Crystal  Case  Theory  Remark  Result
N-decorated V_S near the interface between amorphous SiO2 and monolayer MoS2  distance to interface 1 = 1.5 Å, in 1L-MoS2  TASK  one site in one model; the same calculation in HSE06 missed its lab check  defect level (+1/0) above the valence band edge of monolayer MoS2 0.15 eV; defect level (0/-1) above the valence band edge of monolayer MoS2 0.61 eV
S on O's site near the interface of amorphous HfO2 on monolayer MoS2  1.2 Å into the amorphous HfO2 from interface 1, at a site bonded to 3 Hf  HISS  one site in one model; a metastable level in HSE06; includes a wider rearrangement of the stack; the same calculation in HSE06 missed its lab check  defect level (+2/+1) above the valence band edge of monolayer MoS2 1.73 eV; defect level (+2/0) above the valence band edge of monolayer MoS2 1.24 eV; defect level (+1/0) above the valence band edge of monolayer MoS2 0.74 eV